Calculated properties

bare MgO(100), etch step *Mg + *OH + HCl(g) → *Mg-Cl + H2O(g) (HCl turning OH into H2O; once the site has reacted with 1 HCl), 1.41 nm² cell
functional: RPBE//r2SCAN+rVV10
remark: not checked against measurements
ΔE_ads prior to reaction (< 0 when bound): -0.31 eV
ΔE_rxn with reactants and products at infinite separation: 0.46 eV

(110)-oriented silicon in which every top surface atom carries one H atom, etch step (*Si)(*SiH)2SiH + CF2(g) → (*SiH)2SiH-CF2-*Si (CF2 inserting into the Si-Si back bond), 1.25 nm² cell
functional: r2SCAN+rVV10
remark: not checked against measurements
ΔE_ads prior to reaction (< 0 when bound): -0.16 eV
ΔE_rxn from isolated reactants to product: -1.30 eV

otherwise H-covered Ge(001)-2×1 under −3.0% in-plane strain, reaction B2H6(g) → BH3* + BH3(g) (dissociative adsorption) at the two atoms of one dimer (bare Ge and bare Ge), 2.41 nm² cell
functional: HSE06-D3(BJ)//r2SCAN+rVV10
remark: not checked against measurements
adsorption energy of the reactant before it reacts (negative values mean binding): -0.41 eV
energy of the separated products relative to the separated reactants: 1.06 eV
reaction energy ΔE, separated reactants → separated products, at the most favorable site found: 0.67 eV

α-cristobalite SiO2(101) with 4.9 single silanols per nm², etch step (*O)3SiF + H2(g) → (*O)2SiHF + *OH (H2 breaking the Si-O back bond), 1.63 nm² cell
functional: HSE06-D3(BJ)//r2SCAN+rVV10 with a ωB97M-V cluster correction
remark: not checked against measurements
ΔE_ads prior to reaction (< 0 when bound): -0.08 eV
ΔE_rxn from isolated reactants to product: 1.41 eV

clean Si0.5Ge0.5(001)-2×1, reaction Si2H6(g) → Si2H5* + H* (dissociative adsorption) at the two atoms of one dimer (bare Si and bare Si), 2.46 nm² cell
functional: HSE06-D3(BJ)//r2SCAN+rVV10
remark: not checked against measurements; one random arrangement of the alloy
adsorption energy of the reactant before it reacts (negative values mean binding): -0.83 eV
energy of reaction, from isolated reactants to product: -2.58 eV

otherwise H-saturated 4H-SiC(000-1), reaction SiH2(g) + CH3* → CH2(SiH3)* (insertion in a surface bond) at a surface C atom, a neighbouring C bears H, 0.98 nm² cell
functional: ωB97M-V//r2SCAN+rVV10
remark: not checked against measurements; a structure isn't fully relaxed
adsorption energy of the reactant before it reacts (negative values mean binding): -0.38 eV
energy of reaction, from isolated reactants to product: -2.24 eV

β-Si3N4(0001) surface with 6.0 NH2/nm² and 6.0 NH/nm², reaction N-MoF5* + N2H4 → N-MoF4(NHNH2)* + HF (co-reactant's ligand exchange; following N-H* + MoF6 → N-MoF5* + HF; the grafted Mo is bonded to one N of the surface; one surface proton has also moved), 1.50 nm² cell
functional: HSE06-D3(BJ)//r2SCAN+rVV10
remark: not checked against measurements
adsorption energy of the reactant before it reacts (negative values mean binding): -0.57 eV
energy of the separated products relative to the separated reactants: 0.06 eV
reaction energy ΔE, separated reactants → separated products, at the most favorable site found: 0.02 eV
pre-desorption reaction energy, from separated reactants to adsorbed products: -0.61 eV
desorption energy E_des (gaseous product): 0.67 eV

a-InGaZnO4 with 6.9 OH/nm², reaction O-H* + In(acac)3 → O-In(acac)2* + Hacac (first ligand exchange), 1.16 nm² cell
functional: ωB97M-V//r2SCAN+rVV10
remark: not checked against measurements; one patch of a glass that a learned potential made
adsorption energy of the reactant before it reacts (negative values mean binding): -2.00 eV
energy of the separated products relative to the separated reactants: -1.13 eV
pre-desorption reaction energy, from separated reactants to adsorbed products: -1.45 eV
desorption energy E_des (gaseous product): 0.33 eV

hydroxylated monoclinic HfO2(-111) with 2.3 terminal and 2.3 bridging OH/nm², reaction O-H* + SiMe3(NC4H8) → O-SiMe3* + pyrrolidine (first ligand exchange), 1.31 nm² cell
functional: ωB97M-V//r2SCAN+rVV10
remark: not checked against measurements
adsorption energy of the reactant before it reacts (negative values mean binding): -1.50 eV
energy of the separated products relative to the separated reactants: -1.06 eV
pre-desorption reaction energy, from separated reactants to adsorbed products: -1.69 eV
desorption energy E_des (gaseous product): 0.64 eV

α-AlF3 (01-12) surface with one additional AlF3 unit on it, ligand transfer F* + SiHCl(CH3)2 → H* + SiFCl(CH3)2, which hands H to the added Al atom (originally bonded to 5 F), 1.92 nm² cell
functional: ωB97M-V//r2SCAN+rVV10
remark: not checked against measurements
ΔE_ads before reaction (negative if bound): -1.07 eV
ΔE (separated reactants → separated products): 0.24 eV
energy of the adsorbed product state with respect to the separated reactants: -1.10 eV
desorption energy of the product molecule: 1.33 eV